Q: What does DFT-LDA give for MgHgSe2 [R3m] (+1.6% biaxial strain in the (0001) plane, other dimensions held)?
A: The calculated band gap is 0.00 eV.

Q: What does DFT (PBE) give for AlGaSb₂ [P-4m2]?
A: The heat of formation is -0.16 eV per atom.

Task: estimate the optB86b-vdW result for InSc₂N₃ [P-3m1].
Answer: stiffness matrix element C33 375.8 GPa, stiffness matrix element C44 100.5 GPa, Poisson's ratio (Voigt–Reuss–Hill average) 0.242, longitudinal sound velocity v_l (polycrystalline) 7.888 km s⁻¹, aggregate shear-wave velocity V_S 4.602 km s⁻¹ and Θ_D (elastic) 667.1 K

Q: What does DFT (PBE) give for Co₃Ir [Pm-3m] (at the lattice parameters of TiCo₃)?
A: The magnetic moment per atom is 1.24 Bohr magnetons per atom.